Calculated properties

r²SCAN predicts that LiMgTl in P63/mmc has a colour parameter L* of 87, a CIELAB a* of 5, a CIELAB b* of -1 and a C*ab of 5.
r²SCAN gives RhPd5Sn2 in Pbam a ħω_p of 2.77 eV, a vF,rms of 2.50 ×10⁵ m/s, a resistivity–mean free path product (ρλ) of 17.6 ×10⁻¹⁶ Ω m², a lowest Drude plasma frequency of 2.74 eV, a largest principal plasma frequency of 2.79 eV and a resistivity–mean free path product along the best axis of 16.8 ×10⁻¹⁶ Ω m².